DFT results

Crystal; Space group; Method; Result
tetragonal BiFeSr₂O₆; I4/mmm; r2SCAN meta-GGA; maximum site-projected spin moment 3.940 μB
Mo3SnTe8; P-6m2; r2SCAN+rVV10; average volume per atom 27.0 Å³/atom
monoclinic GaScY₂N₄; P2/m; GW (G₀W₀@PBE); calculated lowest direct bandgap 1.063 eV
CuAu-I ordered In₀.₅Ga₀.₅As; P4̄m2; r2SCAN meta-GGA; lowest q = 0 optical phonon frequency ν_opt (minus sign if imaginary) 70.80 cm^-1